{"formula": "TlZnAsO4", "sg": "P21", "xc": "r2SCAN", "mean net atomic charge of Tl from Bader analysis [e]": 0.83, "mean net atomic charge of Zn from Bader analysis [e]": 1.37, "mean net atomic charge of As from Bader analysis [e]": 2.81, "mean net atomic charge of O from Bader analysis [e]": -1.25}